formula  case  functional  remark  result
dried amorphous SiO2, with strained, exposed Si and 1.4 free OH per nm²  C atom (bonded to 3 H and Si; one of 3 alike) of intact adsorbed SiMe3(OMe), coverage 0.69 per nm²  HSE06 ΔSCF on r2SCAN+rVV10 geometries  its lab check passed, but had no case like this; one small patch, and a learned potential made the glass; the surface is metastable, as it has a lower form  EB(C 1s) (adsorbate-free surface E_vac = 0, calibrated to one experimental line) 290.70 eV
OH-terminated m-HfO2(-111) (terminal OH: 2.3 nm⁻², bridging OH: 2.3 nm⁻²)  C atom (bonded to H, N and C; one of 2 alike) of intact adsorbed pyridine, coverage 0.76 × 10¹⁴ cm⁻²  PBEsol ΔSCF on r2SCAN+rVV10 geometries  its lab check passed, but had no case like this  EB(C 1s) (adsorbate-free surface E_vac = 0, calibrated to one experimental line) 291.35 eV
Si(100)-(2×1), with one H on each dimer atom  C atom (in C2H6Ga; bonded to 3 H and Ga; one of 2 alike) of the adsorbed product of the step Si-H* + GaMe3 → Si-GaMe2* + CH4, coverage 0.85 per nm²  HSE06 ΔSCF on r2SCAN+rVV10 geometries  its lab check passed, but had no case like this; the product may have lower forms  EB(C 1s) (adsorbate-free surface E_vac = 0, calibrated to one experimental line) 288.59 eV
Ru(0001), with a quarter layer of O in hcp hollows (2×2)  C atom (bonded to 3 H and Al, and to Ru of the surface) of intact adsorbed AlMe3, coverage 0.99 per nm²  r2SCAN ΔSCF on r2SCAN+rVV10 geometries  its lab check passed, but had no case like this; partly dissociated, with a bond stretched by over 18%; at best metastable, as a reacted form is lower  carbon 1s electron binding energy below the Fermi level after calibration against a single experimental peak 283.49 eV
amorphous Al2O3 bearing 7.2 OH groups per square nanometer  C atom (bonded to 3 H and N; one of 3 alike) of intact adsorbed NMe3, coverage 0.90 × 10¹⁴ cm⁻²  PBEsol ΔSCF on r2SCAN+rVV10 geometries  one small patch, and a learned potential made the glass; the surface is metastable, as it has a lower form  EB(C 1s) (adsorbate-free surface E_vac = 0, calibrated to one experimental line) 291.09 eV
unpassivated germanium (100) in the p(2×2) tilted-dimer structure  C atom (bonded to 2 C and N) of intact adsorbed aniline, coverage 0.78 × 10¹⁴ cm⁻²  PBEsol ΔSCF on r2SCAN+rVV10 geometries  less sure, as electrons probably drifted into a level that the hole pulls down  EB(C 1s) (adsorbate-free surface E_vac = 0, calibrated to one experimental line) 291.11 eV
bare Mo(110) surface  C atom (in C6H18HfN3; bonded to 3 H and N; C-N 1.45 Å) of the adsorbed product of the step Hf(NMe2)4 → Hf(NMe2)3* + NMe2*, coverage 0.89 × 10¹⁴ cm⁻²  r2SCAN ΔSCF on r2SCAN+rVV10 geometries  its lab check passed, but had no case like this; the product may have lower forms; the hole is probably overscreened in this small cell; a charge-transfer final state, so the main line may lie higher  carbon 1s electron binding energy below the Fermi level after calibration against a single experimental peak 285.89 eV